r2SCAN+rVV10 predicts that YF3 (P-3c1) has a crystal density of 5.34 g/cc, an energy relative to competing phases of 21 meV per atom and an E_coh of 6.27 eV per atom. In experiments on YF3 (Pnma), the cohesive energy is 6.14 eV per atom (heats of formation). In experiments on YF3 (orthorhombic YF3 type, Pnma), the density is 5.069 g/cm³ (X-ray density, X-ray diffraction).

hybrid DFT (HSE06) gives Mg2ZnO3 (Cmc21) a computed E_gap of 4.34 eV.

DFT (r2SCAN) gives the (311) surface of cubic Er1 Pt2 (Fd-3m) a work function of 3.97 eV.

DFT (r2SCAN) gives tetragonal Nb4 O7 Sr2 (I4/mmm) a volume per atom of 13.8 Å^3/atom.